DFT results

At the PBEsol level, rhombohedral Mo₃Pt₂Cu₃ (#155) shows a C33 of 370.8 GPa, a C44 of 57.75 GPa, a Poisson's ratio from the Hill-averaged bulk and shear moduli of 0.329, a speed of sound (longitudinal, polycrystalline) of 4.952 km s⁻¹, a speed of sound (shear waves, polycrystal) of 2.500 km s⁻¹ and a ΘD (elastic) of 344.3 K.